First-principles data

At the PBE0 level, Cu1 Li1 P1 Rb1 (space group P2_1/m, no. 11) shows a computed band gap of 2.0 eV. At the HSE06 level, La1 Si4 Y3 (space group Cm, no. 8) (Cm site ordering, fraction of unlike pairs = 44%) shows a computed band gap of 0.0 eV. According to PBEsol, Fe2 Hf1 Pd9 (space group P4/mmm, no. 123) (+1% isotropic strain within the (110) plane) has a computed band gap of 0.0 eV. At the HSE12s level, selenium (Se) (space group Pm-3m, no. 221) (under 1.5 GPa) shows a computed band gap of 0.0 eV. In experiments on Se (hexagonal, P3121) at ambient pressure, the band gap is 1.77 eV. According to HSE06, alpha-lead fluoride (space group Pnma, no. 62) has a computed band gap of 5.7 eV. In experiments on PbF2 (cubic, Fm-3m), the band gap is 5.0 eV. At the HSE06 level, Hg2Pb4SeTe5 (space group P3m1) shows a computed band gap of 0.6 eV. According to HSE03, Cr1 Li1 Se2 (space group R-3m, no. 166) has a computed band gap of 1.2 eV. At the PBEsol level, Ba1 Sn2 Sr1 Zn2 (space group P-3m1, no. 164) (-2.4% isotropic strain within the (0001) plane) shows a computed band gap of 0.0 eV. According to evGW0@r2SCAN, Ga1 In7 S4 Se4 (space group P3m1, no. 156) has a computed band gap of 1.6 eV. According to HSE06, As1 Au2 Cs1 (space group Cmcm, no. 63) has a computed band gap of 1.6 eV. At the HISS level, A15 V3Al shows a computed band gap of 0.0 eV. Experiment gives it a band gap of 0 eV (A15, a metal, no gap). According to BLYP, Cr1 Cu2 (space group I4/mmm, no. 139) (cell parameters taken from CrAu2) has a computed band gap of 0.0 eV. According to TASK, Pt2 S2 Se4 Sn1 (space group P3m1, no. 156) (remark: doubtful: the gap is so narrow that the bands may be crossed or inverted) has a computed band gap of 0.1 eV. At the PBEsol level, Br5 Cl1 Ge1 Rb2 (space group I4mm, no. 107) (+0.8% isotropic strain within the (001) plane) shows a computed band gap of 0.7 eV. At the PBEsol level, Ir6 Mn1 Ta1 (space group P4/mmm, no. 123) (↑↑↓ spin order) shows a computed band gap of 0.0 eV. At the r2SCAN level, TiZn2Al5 (space group C2/m) (+2% biaxial strain in the (010) plane) shows a computed band gap of 0.0 eV.